Simulation summary

We ran r2SCAN+rVV10 on La2SiO5 (010) [P21/c] covered by RbDyS2 (10-14) [R-3m] and found that its work of separation is 0.759 J/m², its shortest distance across is 2.17 Å and its interface dipole is 0.213 eV.
When P63/mmc Ti3SiC2(10-12) on Fm-3m TaN(100) is calculated with r2SCAN+rVV10, the work of separation is 3.18 J/m², the shortest distance across is 1.95 Å and the contact potential is 1.52 eV.
We ran r2SCAN+rVV10 on PdCoO2 (01-12) [R-3m] covered by Mg (0001) [P63/mmc] and found that its work of separation is 2.53 J/m², its shortest distance across is 1.99 Å and its contact potential is -1.24 eV.
When Ge (111) [Fd-3m] covered by TlInSe2 (100) [I4/mcm] is calculated with r2SCAN+rVV10, the work of separation is 1.00 J/m², the shortest distance across is 2.51 Å and the interface dipole is -0.233 eV.
When SrMg (100) [Pm-3m] covered by V (100) [Im-3m], fit 2 is calculated with r2SCAN+rVV10, the work of separation is 2.01 J/m², the shortest distance across is 2.91 Å and the contact potential is 0.421 eV.
When Pd16S7 (110) [I-43m] covered by Ti5Si3 (10-10) [P63/mcm] is calculated with r2SCAN+rVV10, the work of separation is 4.41 J/m², the shortest distance across is 2.30 Å and the contact potential is -1.41 eV.
We ran r2SCAN+rVV10 on Ga2O3 (100) [C2/m] covered by Ba2ZrO4 (001) [I4/mmm] and found that its work of separation is 0.927 J/m², its shortest distance across is 1.95 Å and its interface dipole is -2.34 eV.
We ran r2SCAN+rVV10 on Hf2S (0001) [P63/mmc] covered by Ti (0001) [P63/mmc] and found that its work of separation is 4.05 J/m², its shortest distance across is 2.78 Å and its contact potential is 0.207 eV.
We ran r2SCAN+rVV10 on ZnO (0001)A [P63mc] covered by Ar (111) [Fm-3m], fit 2 and found that its work of separation is 0.198 J/m², its shortest distance across is 3.22 Å and its interface dipole is -0.246 eV.
We ran r2SCAN+rVV10 on CdSnP2 (110) [I-42d] covered by YB6 (110) [Pm-3m] (remark: this method failed a lab check: work of separation) and found that its work of separation is 1.65 J/m².
We ran r2SCAN+rVV10 on AgGaSe2 (110) [I-42d] covered by MgMoO4 (110) [C2/m] and found that its work of separation is 0.446 J/m², its shortest distance across is 2.00 Å and its interface dipole is -0.787 eV.
When Cu (100) [Fm-3m] covered by Ta4N5 (100) [I4/m], fit 4 is calculated with r2SCAN+rVV10, the work of separation is 2.31 J/m², the shortest distance across is 1.94 Å and the contact potential is -1.25 eV.
When P42/mnm TiO2(100) on P21/c ZrO2(110) is calculated with r2SCAN+rVV10, the work of separation is 1.17 J/m², the shortest distance across is 1.84 Å and the interface dipole is 1.36 eV.
When ZnO (10-10) [P63mc] covered by NaF (100) [Fm-3m] is calculated with r2SCAN+rVV10, the work of separation is 0.604 J/m², the shortest distance across is 2.12 Å and the interface dipole is -1.82 eV.
When Nd2O2Se (0001) [P-3m1] covered by Ag (100) [Fm-3m] is calculated with r2SCAN+rVV10 (remark: this method failed a lab check: work of separation), the work of separation is 0.810 J/m².
When Im-3m Nb(110) on Fddd Ag2SeO4(011) is calculated with r2SCAN+rVV10 (remark: this method failed a lab check: work of separation), the work of separation is 5.36 J/m².
We ran r2SCAN+rVV10 on SnF3 (100) [Fm-3m] covered by Ti2AlN (0001) [P63/mmc], fit 2 (remark: this method failed a lab check: work of separation) and found that its work of separation is 4.03 J/m².
We ran r2SCAN+rVV10 on P63/mmc Ru(0001) on Fm-3m HfN(100) and found that its work of separation is 3.49 J/m², its shortest distance across is 2.17 Å and its contact potential is 3.01 eV.
When Al2O3 (01-12) [R-3c] covered by OsAl2 (001) [I4/mmm] is calculated with r2SCAN+rVV10, the work of separation is 1.52 J/m², the shortest distance across is 1.88 Å and the interface dipole is 0.0482 eV.
When AgScSe2 (10-10) [P-3m1] covered by Pr2O2Te (101) [I4/mmm], fit 3 is calculated with r2SCAN+rVV10, the work of separation is 1.29 J/m², the shortest distance across is 1.98 Å and the interface dipole is -2.59 eV.
When C2/m CuAl(11-2) on Pm-3n Mo3Ge(110) is calculated with r2SCAN+rVV10, the work of separation is 4.63 J/m², the shortest distance across is 2.56 Å and the contact potential is 0.430 eV.
We ran r2SCAN+rVV10 on BaSnF6 (11-20) [R-3] covered by NiB (010) [Cmcm] (remark: this method failed a lab check: work of separation) and found that its work of separation is 0.376 J/m².
When Au (111) [Fm-3m] covered by Cu (111) [Fm-3m], fit 2 is calculated with r2SCAN+rVV10, the work of separation is 2.88 J/m², the shortest distance across is 2.50 Å and the contact potential is -0.422 eV.
We ran r2SCAN+rVV10 on BiVO4 (010) [C2/c] covered by Zn3Mo2O9 (10-2) [P21/m] and found that its work of separation is 0.637 J/m², its shortest distance across is 1.98 Å and its interface dipole is 0.413 eV.